Formula	Case	Method	Remark	Reaction energy to the adsorbed products, relative to the separated reactants [eV]	Energy of the separated products relative to the separated reactants [eV]	Desorption energy E_des of the gas-phase product [eV]
chlorinated m-HfO2(-111) (2.3 terminal Cl/nm², 6.9 bridging Cl/nm²)	reaction Mo(PhEt)2 → Mo(PhEt)* + PhEt (Mo(PhEt)2 = bis(ethylbenzene)molybdenum), slab cell with a surface area of 1.31 nm²	rev-vdW-DF2//r2SCAN+rVV10	not checked against measurements; includes the strain of a crowded layer	0.55	1.14	0.59